Calculations on ThSbTe in I4/mmm, No. 139 with r²SCAN yield a cell volume per atom of 30 Å³/atom.